crystal	space group	method	remark	formation energy from the elements [eV/atom]
monoclinic NaAlP2Se6	C2	rVV10	-	-0.46
hexagonal V4AlC2P	P-6m2	r2SCAN meta-GGA	-	-0.72
rhombohedral SrMgZn2	R-3m	MACE-MPA-0 (machine-learned potential)	-	-0.17
triclinic CaZrGeO5	P-1	SevenNet-l3i5 (machine-learned potential)	-	-2.71
tetragonal LaPt3Ga4	P4/mmm	N12	-	-0.81
monoclinic Sc4InYN6	C2/m	r2SCAN+D3(BJ)+SOC	-	-1.82
monoclinic Mg3ZnCd2Cl6	C2/m	DFT (PBEsol)	doubtful: it relaxed to a cell whose proportions differ from the given one's by over 8%	-1.22
hexagonal AgAl2B6	P6/mmm	TM	-	0.16